First-principles data

HP2-silicon(IV) sulfide, (100) facet, terminated by a half-occupied layer of Si over 0.5 S (out of 2 S), 1.5 S (out of 2 S), a half-occupied layer of Si and S | r2SCAN | out-of-plane displacement of outer silicon atoms (positive away from the slab centre): 0.06 Å
ZnSnSb0.208P1.792 [I-42d], random alloy | r2SCAN+rVV10 | formation energy: -0.23 eV/atom
triclinic Ca5Ge3O11 [P-1], (001) facet, terminated by 2 O over Ca, a half-occupied layer of Ca and Ge, from the bulk band edges | HSE06 | electron affinity: 0.97 eV
cubic ordered W0.75Mo0.25 [Fm-3m], (100) facet, terminated by a half-occupied layer of WMo over 2 W | r2SCAN | out-of-plane displacement of outer tungsten atoms (positive away from the slab centre): -0.27 Å | out-of-plane displacement of outer molybdenum atoms (positive away from the slab centre): -0.25 Å